First-principles data

We ran r²SCAN ΔSCF on r²SCAN+rVV10 geometries on an N atom (in C6H18N3Zr; bonded to 2 C and Zr, and to Hf of the surface) of the adsorbed product of the step O-H* + Zr(NMe2)4 → O-Zr(NMe2)3* + HNMe2 on hydroxylated monoclinic HfO2(-111), with 2.3 terminal OH, 2.3 bridging OH and 2.3 H2O per nm² (coverage 0.76 per nm²) (remark: not checked against measurements; the product may have lower forms) and found that its N 1s binding energy shift with respect to N bound to 2 C and one Zr in gas-phase TDMAZr is 0.24 eV, its ΔE_initial(N 1s) relative to N bonded to 2 C and Zr in Zr(NMe₂)₄(g) is 1.30 eV and its screening contribution to the N 1s binding-energy shift relative to N bonded to 2 C and Zr in tetrakis(dimethylamido)zirconium vapour is -1.06 eV.
When Be incorporated on the Ga sublattice adjacent to a H interstitial defect (Be_Ga–Hᵢ) in alpha-gallium mononitride (charge 0, atom: N with 1 Be at 1.70 Å and 3 Ga at 1.95 to 1.97 Å, 1.7 Å from the defect) is calculated with HSE06 ΔSCF on r²SCAN geometries (remark: such values missed their lab check), the N 1s core-level shift relative to the perfect crystal is -0.19 eV.
We ran HSE06 ΔSCF on r²SCAN+rVV10 geometries on an N atom (in C9H16HfN2; bonded to 2 C and Hf) of the adsorbed product of the step O-Hf(C5H5)(NMe2)2* + H → O-Hf(C5H5)(NMe2)(NMeCH2)* + H2 (earlier: HfCp(NMe2)3 binds at O-H and loses NMe2 as HNMe2) on (101)-oriented α-cristobalite SiO₂ with a single-silanol surface concentration of 4.9 × 10¹⁴ cm⁻² (surface concentration Γ = 0.61 nm⁻²) (remark: not checked against measurements; the product may have lower forms) and found that its nitrogen 1s core-electron binding-energy shift relative to N bonded to 2 C and Hf in gaseous HfCp(NMe2)3, averaged over 3 such atoms is 1.13 eV.
We ran HSE06 ΔSCF on an N atom (bonded to 2 Si at 1.74 to 1.75 Å and 1 Ga at 1.97 Å; 0.0 Å from the defect's centre; 1.3 Å into the amorphous Si3N4 from the interface at the Ga face (0001) of GaN) at an N dangling bond (backed by two Si and one Ga) (charge 0; spin moment 1 μB; 1.3 Å into the amorphous Si3N4 from the interface at the Ga face (0001) of GaN) in a stack of Si₃N₄ on polar GaN surfaces (remark: atoms' shifts narrowly missed their lab check; one small model of the interface; the mean of any spin-split line; the carrier is trapped on other atoms nearby; includes this model's interface dipole) and found that its EB(N 1s) − ⟨EB⟩(N 1s inside defect-free GaN) is -0.38 eV.
We ran HSE06 ΔSCF on an N atom (bonded to 1 Si at 1.78 Å, 1 Al at 1.92 Å and 2 Ga at 1.99 to 2.07 Å; 0.0 Å from the defect's centre; 0.6 Å into the Al0.25Ga0.75N from the interface at the N face (000-1) of Al0.25Ga0.75N) at an N dangling bond (backed by two Ga and one Al) (charge +1; 0.6 Å into the Al0.25Ga0.75N from the interface at the N face (000-1) of Al0.25Ga0.75N) in a stack of Si₃N₄ on polar Al₀.₂₅Ga₀.₇₅N surfaces (remark: atoms' shifts narrowly missed their lab check; one small model of the interface; the defect has rebonded away from its first site) and found that its N 1s binding energy shift with respect to the same atom without the defect is 0.22 eV.